First-principles data

| crystal | space group | case | method | remark | result |
|---|---|---|---|---|---|
| TaN | P-6m2 | WC-type structure, in shear on (11-20) along [0001], other stresses relaxed | RPBE | the same calculation in r2SCAN missed its lab check; in r2SCAN an instability sets in before the peak | ideal shear strength (first maximum of the true stress) 32.3 GPa |
| cobalt | P63/mmc | (0001)[1-100] shear superimposed on a constant hydrostatic tensile stress of 2 GPa, other stress components relaxed, stress and strain relative to the hydrostatic state | PBEsol | not checked against measurements | ideal shear strength (first maximum of the true stress) 7.61 GPa; engineering shear strain γ at the ideal shear strength 9.3 % |